Relaxed structures from a DFT study of the reaction O-H* + AlMe3 → O-AlMe2* + CH4 (first ligand exchange) on β-Si3N4(0001) with 6.0 OH and 6.0 NH per nm²

They can include metastable forms, forms that only their symmetry keeps from distorting, and reference structures, such as a clean host or a free molecule. Many lattices were held, and may come from another functional. Learned potentials proposed many of the starting structures, and made any amorphous part.

A slab (1 Al, 2 C, 41 H, 60 N, 9 O and 45 Si atoms), relaxed in r2SCAN+rVV10 with the first 60 atoms held:
158
Lattice="13.1581 0 0 -6.5791 11.3953 0 0 0 25" pbc="T T F"
H 10.907 0.976 6
H 6.859 1.361 6
H 1.971 1.461 6
H 4.328 4.775 6
H 0.28 5.159 6
H 8.55 5.26 6
H -2.251 8.573 6
H 6.859 8.958 6
H 1.971 9.058 6
H 4.546 1.866 6.36
H -0.657 2.727 6.36
H 9.269 3.005 6.359
H -2.033 5.664 6.36
H 5.922 6.525 6.36
H 2.689 6.803 6.359
H 4.546 9.463 6.36
H -0.657 10.323 6.36
H -3.89 10.602 6.359
N 8.772 0 7.197
Si 10.487 0.212 7.197
Si 7.731 1.379 7.197
Si 1.52 2.207 7.197
N -0.203 2.392 7.197
N 4.609 2.426 7.197
N 8.752 2.779 7.197
N 2.193 3.798 7.197
Si 3.908 4.011 7.197
Si 1.152 5.177 7.197
Si 8.099 6.006 7.197
N -1.97 6.225 7.197
N 6.376 6.191 7.197
N 2.173 6.577 7.197
N -4.386 7.597 7.197
Si -2.672 7.809 7.197
Si 7.731 8.975 7.197
Si 1.52 9.804 7.197
N -0.203 9.989 7.197
N 4.609 10.023 7.197
N -4.406 10.375 7.197
N 4.386 0 8.649
N 10.985 1.02 8.649
N 1.97 1.372 8.649
N 6.783 1.406 8.649
Si 5.059 1.591 8.649
Si -1.152 2.42 8.649
Si 9.251 3.586 8.649
N -2.193 3.799 8.649
N 4.406 4.818 8.649
N 0.203 5.205 8.649
N 8.549 5.171 8.649
Si -1.52 5.389 8.649
Si 5.427 6.218 8.649
Si 2.672 7.384 8.649
N 4.386 7.597 8.649
N -2.173 8.617 8.649
N 1.97 8.969 8.649
N 6.782 9.003 8.649
Si 5.059 9.188 8.649
Si -1.152 10.017 8.649
Si -3.908 11.183 8.649
N 8.771 0.001 10.109
Si 10.491 0.199 10.092
Si 7.742 1.391 10.091
Si 1.509 2.206 10.098
N -0.215 2.394 10.094
N 4.611 2.403 10.101
N 8.769 2.787 10.095
N 2.193 3.796 10.114
Si 3.911 3.995 10.098
Si 1.16 5.187 10.096
Si 8.079 6.011 10.095
N -1.965 6.208 10.098
N 6.353 6.2 10.101
N 2.178 6.595 10.1
N -4.383 7.598 10.112
Si -2.663 7.795 10.101
Si 7.741 8.987 10.095
Si 1.503 9.809 10.096
N -0.226 9.993 10.125
N 4.605 10.005 10.095
N -4.383 10.384 10.1
N 11 1.001 11.534
N 1.953 1.367 11.545
N 6.8 1.429 11.543
Si 9.255 3.614 11.548
N 4.408 4.79 11.547
N 0.215 5.21 11.539
N 8.508 5.165 11.537
N 6.787 9.024 11.535
Si 5.076 1.587 11.567
Si -1.157 2.408 11.555
N -2.187 3.8 11.647
Si -1.5 5.388 11.562
Si 5.397 6.203 11.563
Si 2.649 7.399 11.574
N -2.154 8.573 11.566
N 1.938 8.983 11.552
Si 5.07 9.183 11.556
Si -1.167 9.976 11.602
Si -3.909 11.19 11.571
N 4.371 7.6 11.662
N -2.179 11.383 11.692
N 2.134 6.525 12.949
Si 10.481 0.235 12.999
Si 7.755 1.401 12.99
Si 1.538 2.204 13.014
N -0.166 2.405 12.964
N 4.57 2.447 12.97
N 8.781 2.76 12.961
Si 3.883 4.025 13.02
Si 1.145 5.141 13.006
Si 8.086 5.998 13.002
N -2.025 6.231 12.97
N 6.384 6.196 12.971
Si -2.728 7.799 13.028
Si 7.715 8.943 13
Si 1.589 9.833 13.013
N 4.569 10.054 12.956
N -4.412 10.316 12.966
N 8.777 0.031 13.091
N 2.189 3.784 13.133
N 8.73 7.571 13.08
N -0.168 10.011 13.104
H -0.345 10.945 13.509
H 4.105 1.826 13.636
H 9.554 2.656 13.62
H -0.46 3.13 13.623
H -2.491 5.599 13.624
H 6.09 6.914 13.636
H 4.145 9.435 13.647
H -3.643 10.191 13.631
H 2.787 6.605 13.724
H 1.89 0.422 14.244
H 11.837 1.411 14.248
H 6.027 1.959 14.229
H -0.57 5.711 14.243
O 10.917 1.101 14.311
O 6.783 1.349 14.292
O 2.066 1.375 14.316
H 8.443 4.236 14.254
O 4.335 4.875 14.333
O 0.149 5.058 14.299
H 5.25 5.193 14.26
O 8.622 5.189 14.315
O -2.358 8.674 14.299
O 6.742 8.895 14.311
O 2.22 9.062 14.3
H 6.044 9.568 14.278
H 1.664 8.427 14.776
Al -0.946 9.335 15.04
H 4.539 0.261 15.49
H 0.61 7.155 15.493
C 0.123 7.994 16.004
C -1.417 10.939 16.04
H 6.002 0.102 16.459
H -0.619 7.507 16.653
H 0.852 8.447 16.685
H -2.032 10.594 16.883

A slab (1 Al, 2 C, 41 H, 60 N, 9 O and 45 Si atoms), relaxed in r2SCAN+rVV10 with the first 60 atoms held:
158
Lattice="13.1581 0 0 -6.5791 11.3953 0 0 0 25" pbc="T T F"
H 10.907 0.976 6
H 6.859 1.361 6
H 1.971 1.461 6
H 4.328 4.775 6
H 0.28 5.159 6
H 8.55 5.26 6
H -2.251 8.573 6
H 6.859 8.958 6
H 1.971 9.058 6
H 4.546 1.866 6.36
H -0.657 2.727 6.36
H 9.269 3.005 6.359
H -2.033 5.664 6.36
H 5.922 6.525 6.36
H 2.689 6.803 6.359
H 4.546 9.463 6.36
H -0.657 10.323 6.36
H -3.89 10.602 6.359
N 8.772 0 7.197
Si 10.487 0.212 7.197
Si 7.731 1.379 7.197
Si 1.52 2.207 7.197
N -0.203 2.392 7.197
N 4.609 2.426 7.197
N 8.752 2.779 7.197
N 2.193 3.798 7.197
Si 3.908 4.011 7.197
Si 1.152 5.177 7.197
Si 8.099 6.006 7.197
N -1.97 6.225 7.197
N 6.376 6.191 7.197
N 2.173 6.577 7.197
N -4.386 7.597 7.197
Si -2.672 7.809 7.197
Si 7.731 8.975 7.197
Si 1.52 9.804 7.197
N -0.203 9.989 7.197
N 4.609 10.023 7.197
N -4.406 10.375 7.197
N 4.386 0 8.649
N 10.985 1.02 8.649
N 1.97 1.372 8.649
N 6.783 1.406 8.649
Si 5.059 1.591 8.649
Si -1.152 2.42 8.649
Si 9.251 3.586 8.649
N -2.193 3.799 8.649
N 4.406 4.818 8.649
N 0.203 5.205 8.649
N 8.549 5.171 8.649
Si -1.52 5.389 8.649
Si 5.427 6.218 8.649
Si 2.672 7.384 8.649
N 4.386 7.597 8.649
N -2.173 8.617 8.649
N 1.97 8.969 8.649
N 6.782 9.003 8.649
Si 5.059 9.188 8.649
Si -1.152 10.017 8.649
Si -3.908 11.183 8.649
N 8.772 0.004 10.11
Si 10.492 0.201 10.095
Si 7.734 1.389 10.1
Si 1.504 2.21 10.099
N -0.219 2.4 10.098
N 4.606 2.4 10.102
N 8.762 2.788 10.094
N 2.194 3.797 10.111
Si 3.914 3.993 10.096
Si 1.166 5.192 10.095
Si 8.084 6.005 10.093
N -1.97 6.209 10.098
N 6.362 6.201 10.096
N 2.193 6.592 10.1
N 8.769 7.597 10.114
Si -2.67 7.795 10.094
Si 7.74 8.988 10.093
Si 1.509 9.811 10.096
N -0.223 9.992 10.102
N 4.624 10.012 10.1
N -4.397 10.392 10.12
N 10.997 1.002 11.538
N 6.786 1.418 11.546
N 4.421 4.801 11.536
N 0.219 5.24 11.539
N 8.53 5.165 11.535
N 1.984 8.994 11.534
N 6.803 9.024 11.547
N 1.927 1.381 11.561
Si 5.069 1.581 11.573
Si -1.156 2.404 11.566
Si 9.244 3.59 11.558
Si -1.497 5.375 11.552
Si 5.417 6.206 11.557
Si 2.675 7.418 11.559
N -2.188 8.599 11.551
Si 5.075 9.199 11.572
Si -1.158 9.999 11.571
Si -3.936 11.22 11.59
N 10.966 3.793 11.656
N 4.398 7.605 11.667
N -2.215 11.383 11.687
N -0.136 9.973 12.924
Si 10.462 0.241 13.005
Si 7.71 1.346 13.022
Si 1.552 2.255 13.031
N -0.158 2.431 12.972
N 4.565 2.459 12.965
N 8.74 2.73 12.959
Si 3.892 4.037 13.003
Si 1.155 5.189 13.003
Si 8.118 5.988 12.999
N -2.001 6.22 12.969
N 6.422 6.199 12.956
N 2.173 6.565 12.964
Si -2.671 7.785 12.991
Si 7.716 8.895 13
Si 1.548 9.817 13.008
N 4.595 10.075 12.972
N 8.774 0.006 13.125
N 2.196 3.843 13.091
N -4.371 7.571 13.112
N -4.429 10.34 13.084
H -3.526 10.064 13.497
H 4.088 1.852 13.636
H 9.514 2.621 13.618
H -0.478 3.142 13.633
H -2.481 5.593 13.617
H 2.935 6.478 13.638
H 6.103 6.881 13.644
H 4.18 9.456 13.669
H -0.598 10.212 13.795
H 8.472 4.224 14.241
H -0.541 5.779 14.246
O 10.869 1.164 14.291
O 6.757 1.341 14.34
H 11.802 1.43 14.277
O 2.131 1.476 14.293
H 6.021 1.968 14.264
O 4.337 4.902 14.316
O 0.185 5.137 14.316
H 5.27 5.164 14.282
O 8.654 5.179 14.312
H 1.846 8.071 14.291
O -2.177 8.703 14.254
O 6.769 8.761 14.32
O 2.081 9.012 14.325
H 6.171 9.501 14.493
Al -4.758 11.327 15.01
H -2.666 8.655 15.083
H 5.725 11.098 15.446
H -2.252 10.852 15.737
C 6.688 11.185 15.954
C -3.266 10.744 16.137
H 0.023 0.702 16.561
H -3.362 9.738 16.568
H 6.755 10.35 16.662
H 3.26 0.019 17.007

A slab (1 Al, 2 C, 41 H, 60 N, 9 O and 45 Si atoms), relaxed in r2SCAN+rVV10 with the first 60 atoms held:
158
Lattice="13.1581 0 0 -6.5791 11.3953 0 0 0 25" pbc="T T F"
H 10.907 0.976 6
H 6.859 1.361 6
H 1.971 1.461 6
H 4.328 4.775 6
H 0.28 5.159 6
H 8.55 5.26 6
H -2.251 8.573 6
H 6.859 8.958 6
H 1.971 9.058 6
H 4.546 1.866 6.36
H -0.657 2.727 6.36
H 9.269 3.005 6.359
H -2.033 5.664 6.36
H 5.922 6.525 6.36
H 2.689 6.803 6.359
H 4.546 9.463 6.36
H -0.657 10.323 6.36
H -3.89 10.602 6.359
N 8.772 0 7.197
Si 10.487 0.212 7.197
Si 7.731 1.379 7.197
Si 1.52 2.207 7.197
N -0.203 2.392 7.197
N 4.609 2.426 7.197
N 8.752 2.779 7.197
N 2.193 3.798 7.197
Si 3.908 4.011 7.197
Si 1.152 5.177 7.197
Si 8.099 6.006 7.197
N -1.97 6.225 7.197
N 6.376 6.191 7.197
N 2.173 6.577 7.197
N -4.386 7.597 7.197
Si -2.672 7.809 7.197
Si 7.731 8.975 7.197
Si 1.52 9.804 7.197
N -0.203 9.989 7.197
N 4.609 10.023 7.197
N -4.406 10.375 7.197
N 4.386 0 8.649
N 10.985 1.02 8.649
N 1.97 1.372 8.649
N 6.783 1.406 8.649
Si 5.059 1.591 8.649
Si -1.152 2.42 8.649
Si 9.251 3.586 8.649
N -2.193 3.799 8.649
N 4.406 4.818 8.649
N 0.203 5.205 8.649
N 8.549 5.171 8.649
Si -1.52 5.389 8.649
Si 5.427 6.218 8.649
Si 2.672 7.384 8.649
N 4.386 7.597 8.649
N -2.173 8.617 8.649
N 1.97 8.969 8.649
N 6.782 9.003 8.649
Si 5.059 9.188 8.649
Si -1.152 10.017 8.649
Si -3.908 11.183 8.649
Si 10.491 0.198 10.091
Si 7.745 1.393 10.091
Si 1.511 2.206 10.095
N -0.212 2.393 10.091
N 4.615 2.404 10.102
N 8.772 2.788 10.097
N 2.196 3.796 10.116
Si 3.915 3.994 10.097
Si 1.16 5.183 10.097
Si 8.08 6.01 10.098
N -1.96 6.214 10.099
N 6.353 6.2 10.1
N 2.176 6.593 10.102
N -4.386 7.597 10.107
Si -2.667 7.799 10.1
Si 7.74 8.986 10.095
Si 1.5 9.807 10.096
N -0.226 9.994 10.124
N 4.601 10.003 10.094
N -4.388 10.386 10.099
N 2.191 11.394 10.112
N 11.001 1 11.533
N 1.959 1.368 11.541
N 6.806 1.428 11.545
Si -1.158 2.409 11.548
N 4.414 4.791 11.545
N 0.22 5.194 11.549
N 8.512 5.166 11.54
N 6.784 9.026 11.533
Si 5.084 1.586 11.566
Si 9.262 3.619 11.552
N -2.178 3.803 11.644
Si -1.501 5.4 11.57
Si 5.405 6.206 11.563
Si 2.647 7.398 11.575
N -2.184 8.599 11.553
N 1.929 8.976 11.553
Si 5.069 9.182 11.555
Si -1.173 9.978 11.597
Si -3.907 11.188 11.57
N 4.368 7.597 11.665
N -2.179 11.389 11.69
N -1.999 6.282 12.934
Si 10.482 0.234 12.997
Si 7.762 1.402 12.993
Si 1.546 2.201 13.005
N -0.159 2.399 12.954
N 4.586 2.446 12.974
N 8.789 2.756 12.958
Si 3.901 4.02 13.014
Si 1.152 5.133 12.996
Si 8.102 5.999 13.013
N 6.391 6.2 12.968
N 2.143 6.523 12.97
Si -2.731 7.812 13.024
Si 7.711 8.948 13.001
Si 1.58 9.835 13.01
N 4.568 10.052 12.953
N -4.421 10.327 12.969
N 8.779 0.027 13.101
N 2.207 3.782 13.134
N 8.726 7.581 13.079
N -0.174 10.011 13.094
H -0.357 10.939 13.51
H 4.12 1.825 13.639
H 9.553 2.676 13.631
H -0.469 3.121 13.605
H 6.103 6.926 13.627
H 4.127 9.434 13.636
H -3.647 10.187 13.626
H 2.879 6.508 13.675
H -1.991 5.744 13.794
H 1.897 0.426 14.242
H 11.854 1.398 14.228
H 6.04 1.969 14.235
H 5.251 5.217 14.244
O 10.933 1.095 14.309
O 2.063 1.383 14.319
O 6.793 1.355 14.299
H 8.414 4.244 14.284
O 4.339 4.887 14.325
O 0.105 5.029 14.27
O 8.59 5.195 14.341
O -2.377 8.703 14.291
O 6.733 8.902 14.309
O 2.198 9.072 14.31
H 6.029 9.569 14.263
H 1.775 8.243 14.572
Al -0.953 9.321 15.05
H 0.521 4.838 15.118
H 0.451 7.12 15.311
H 4.56 0.257 15.51
C 0.081 7.923 15.956
C -1.387 10.936 16.05
H 6.044 0.097 16.447
H -0.628 7.433 16.638
H 0.902 8.302 16.571
H -1.984 10.598 16.909

A slab (1 Al, 2 C, 41 H, 60 N, 9 O and 45 Si atoms), relaxed in r2SCAN+rVV10 with the first 60 atoms held:
158
Lattice="13.1581 0 0 -6.5791 11.3953 0 0 0 25" pbc="T T F"
H 10.907 0.976 6
H 6.859 1.361 6
H 1.971 1.461 6
H 4.328 4.775 6
H 0.28 5.159 6
H 8.55 5.26 6
H -2.251 8.573 6
H 6.859 8.958 6
H 1.971 9.058 6
H 4.546 1.866 6.36
H -0.657 2.727 6.36
H 9.268 3.005 6.359
H -2.033 5.664 6.36
H 5.922 6.525 6.36
H 2.69 6.803 6.359
H 4.546 9.463 6.36
H -0.657 10.323 6.36
H -3.89 10.602 6.359
N 8.772 0 7.197
Si 10.487 0.212 7.197
Si 7.731 1.378 7.197
Si 1.52 2.207 7.197
N -0.203 2.392 7.197
N 4.609 2.426 7.197
N 8.752 2.779 7.197
N 2.193 3.798 7.197
Si 3.908 4.011 7.197
Si 1.152 5.177 7.197
Si 8.099 6.006 7.197
N -1.97 6.225 7.197
N 6.376 6.19 7.197
N 2.173 6.577 7.197
N -4.386 7.597 7.197
Si -2.672 7.809 7.197
Si 7.731 8.975 7.197
Si 1.52 9.804 7.197
N -0.203 9.989 7.197
N 4.609 10.023 7.197
N -4.406 10.375 7.197
N 4.386 0 8.649
N 10.985 1.02 8.649
N 1.97 1.372 8.649
N 6.782 1.406 8.649
Si 5.059 1.591 8.649
Si -1.152 2.42 8.649
Si 9.251 3.586 8.649
N -2.193 3.798 8.649
N 4.406 4.818 8.649
N 0.203 5.205 8.649
N 8.549 5.171 8.649
Si -1.52 5.39 8.649
Si 5.427 6.218 8.649
Si 2.672 7.384 8.649
N 4.386 7.597 8.649
N -2.173 8.617 8.649
N 1.97 8.969 8.649
N 6.782 9.003 8.649
Si 5.059 9.188 8.649
Si -1.152 10.017 8.649
Si -3.908 11.183 8.649
N 8.77 0.001 10.116
Si 10.491 0.2 10.096
Si 7.735 1.388 10.098
Si 1.502 2.207 10.101
N -0.221 2.396 10.098
N 4.606 2.403 10.101
N 8.76 2.787 10.094
N 2.193 3.795 10.111
Si 3.912 3.996 10.096
Si 1.166 5.192 10.095
Si 8.085 6.008 10.092
N -1.97 6.206 10.095
N 6.362 6.203 10.095
N 2.193 6.592 10.101
N -4.385 7.598 10.11
Si -2.666 7.794 10.091
Si 7.743 8.988 10.096
Si 1.504 9.809 10.098
N -0.224 10 10.101
N 4.623 10.011 10.101
N -4.392 10.393 10.125
N 10.984 1.005 11.54
N 6.788 1.424 11.546
N 4.421 4.804 11.535
N 0.218 5.242 11.537
N 8.524 5.166 11.535
Si -1.498 5.371 11.547
N -2.163 8.59 11.543
N 1.945 8.981 11.547
N 1.923 1.378 11.567
Si 5.067 1.589 11.571
Si -1.164 2.403 11.562
Si 9.243 3.596 11.555
N 10.963 3.792 11.646
Si 5.418 6.211 11.556
Si 2.675 7.418 11.562
N 6.812 9.025 11.552
Si 5.084 9.2 11.574
Si -1.163 10.005 11.567
Si -3.934 11.217 11.602
N 4.397 7.608 11.662
N -2.21 11.39 11.691
Si 10.46 0.234 13.009
Si 7.72 1.364 13.015
Si 1.537 2.262 13.029
N -0.172 2.439 12.97
N 4.56 2.461 12.966
N 8.747 2.739 12.964
Si 3.886 4.04 13.001
Si 1.152 5.193 13.002
Si 8.121 6 12.999
N -2.002 6.208 12.96
N 6.423 6.209 12.955
N 2.176 6.567 12.97
Si -2.665 7.775 12.989
Si 7.722 8.904 13.013
Si 1.544 9.819 13.021
N -0.166 10.013 12.97
N 4.585 10.081 12.951
N 8.764 0.01 13.136
N 2.191 3.847 13.081
N -4.362 7.577 13.092
N -4.4 10.335 13.103
H -3.501 10.016 13.501
H 4.072 1.856 13.632
H 9.522 2.632 13.622
H -0.487 3.158 13.623
H -2.475 5.59 13.62
H 2.943 6.465 13.636
H 6.098 6.885 13.647
H -0.471 10.725 13.638
H 4.32 9.473 13.722
H 11.817 1.433 14.24
H 6.003 1.953 14.249
H 8.46 4.238 14.249
H -1.317 8.99 14.234
O 10.893 1.134 14.303
O 6.741 1.324 14.318
O 2.1 1.506 14.304
O 4.331 4.904 14.314
O 0.187 5.134 14.318
H 5.263 5.169 14.283
O 8.65 5.19 14.313
H -0.545 5.769 14.263
H 1.867 8.052 14.266
O -2.223 8.639 14.294
O 6.741 8.744 14.3
O 2.054 9.003 14.335
H 6.452 9.543 14.763
Al -4.567 11.348 15.048
H -1.994 11.184 15.415
H 5.944 11.115 15.565
C -2.903 10.983 15.995
C -6.233 11.067 16.054
H -2.808 9.977 16.408
H 0.334 0.526 16.748
H 6.948 10.175 16.689
H 3.701 0.29 16.84

A slab (1 Al, 2 C, 41 H, 60 N, 9 O and 45 Si atoms), relaxed in r2SCAN+rVV10 with the first 60 atoms held:
158
Lattice="13.1581 0 0 -6.5791 11.3953 0 0 0 25" pbc="T T F"
H 10.907 0.976 6
H 6.859 1.361 6
H 1.971 1.461 6
H 4.328 4.775 6
H 0.28 5.159 6
H 8.55 5.26 6
H -2.251 8.573 6
H 6.859 8.958 6
H 1.971 9.058 6
H 4.546 1.866 6.36
H -0.657 2.727 6.36
H 9.269 3.005 6.359
H -2.033 5.664 6.36
H 5.922 6.525 6.36
H 2.689 6.803 6.359
H 4.546 9.463 6.36
H -0.657 10.323 6.36
H -3.89 10.602 6.359
N 8.772 0 7.197
Si 10.487 0.212 7.197
Si 7.731 1.379 7.197
Si 1.52 2.207 7.197
N -0.203 2.392 7.197
N 4.609 2.426 7.197
N 8.752 2.779 7.197
N 2.193 3.798 7.197
Si 3.908 4.011 7.197
Si 1.152 5.177 7.197
Si 8.099 6.006 7.197
N -1.97 6.225 7.197
N 6.376 6.191 7.197
N 2.173 6.577 7.197
N -4.386 7.597 7.197
Si -2.672 7.809 7.197
Si 7.731 8.975 7.197
Si 1.52 9.804 7.197
N -0.203 9.989 7.197
N 4.609 10.023 7.197
N -4.406 10.375 7.197
N 4.386 0 8.649
N 10.985 1.02 8.649
N 1.97 1.372 8.649
N 6.783 1.406 8.649
Si 5.059 1.591 8.649
Si -1.152 2.42 8.649
Si 9.251 3.586 8.649
N -2.193 3.799 8.649
N 4.406 4.818 8.649
N 0.203 5.205 8.649
N 8.549 5.171 8.649
Si -1.52 5.389 8.649
Si 5.427 6.218 8.649
Si 2.672 7.384 8.649
N 4.386 7.597 8.649
N -2.173 8.617 8.649
N 1.97 8.969 8.649
N 6.782 9.003 8.649
Si 5.059 9.188 8.649
Si -1.152 10.017 8.649
Si -3.908 11.183 8.649
N 8.773 0.003 10.118
Si 10.493 0.199 10.098
Si 7.739 1.391 10.1
Si 1.505 2.211 10.097
N -0.221 2.4 10.099
N 4.614 2.406 10.101
N 8.767 2.79 10.098
N 2.194 3.799 10.12
Si 3.915 3.993 10.097
Si 1.162 5.19 10.098
Si 8.083 6.005 10.097
N -1.966 6.209 10.1
N 6.358 6.192 10.1
N 2.188 6.59 10.099
N 8.769 7.595 10.119
Si -2.669 7.798 10.099
Si 7.739 8.986 10.094
Si 1.509 9.808 10.097
N -0.218 9.99 10.098
N 4.617 10.007 10.099
N -4.397 10.388 10.096
N 11.001 0.993 11.549
N 1.94 1.376 11.548
N 4.417 4.789 11.549
N 0.22 5.228 11.548
N 8.521 5.169 11.547
N 1.975 8.984 11.54
N 6.798 9.022 11.545
N 6.8 1.428 11.551
Si 5.081 1.58 11.565
Si -1.164 2.407 11.562
Si 9.244 3.597 11.564
Si -1.501 5.389 11.563
Si 5.413 6.199 11.562
Si 2.669 7.407 11.559
N -2.181 8.6 11.55
Si 5.076 9.183 11.561
Si -1.159 9.997 11.563
Si -3.913 11.203 11.556
N -2.193 3.801 11.664
N 4.39 7.594 11.662
N -2.196 11.391 11.656
N -0.141 9.987 12.924
Si 10.477 0.221 13.018
Si 7.725 1.344 13.025
Si 1.536 2.219 13.014
N -0.167 2.423 12.97
N 4.563 2.44 12.967
N 8.758 2.725 12.967
Si 3.89 4.016 13.015
Si 1.154 5.162 13.014
Si 8.113 6.01 13.008
N -2.009 6.248 12.974
N 6.41 6.211 12.969
N 2.182 6.534 12.963
Si -2.676 7.832 13.02
Si 7.732 8.953 13.004
Si 1.54 9.813 13.01
N 4.578 10.039 12.974
N -4.406 10.332 12.962
N 2.191 3.8 13.145
N 8.769 7.59 13.141
N 2.204 11.393 13.146
H 4.108 1.816 13.635
H 9.535 2.622 13.623
H -0.468 3.146 13.627
H -2.494 5.623 13.621
H 2.951 6.447 13.629
H 6.107 6.93 13.628
H 4.096 9.418 13.627
H -3.624 10.246 13.612
H -0.603 10.28 13.776
H 1.868 0.435 14.24
H 11.858 1.412 14.225
H 8.466 4.227 14.23
H 5.269 5.195 14.233
H -0.573 5.763 14.201
H 1.846 8.039 14.247
H 6.022 9.549 14.233
O 10.943 1.091 14.318
O 6.764 1.344 14.341
O 2.057 1.386 14.319
H 6.034 1.978 14.253
O 4.352 4.885 14.319
O 0.165 5.135 14.314
O 8.64 5.182 14.318
O -2.248 8.696 14.318
O 6.761 8.919 14.321
O 2.058 8.985 14.322
Al -2.69 8.574 15.985
H -3.137 11.088 16.255
H -4.621 10.147 16.365
H -2.989 6.124 16.504
H -1.282 6.535 16.62
C -3.564 10.164 16.661
C -2.29 6.894 16.857
H -3.545 10.243 17.751
H -2.38 6.935 17.946
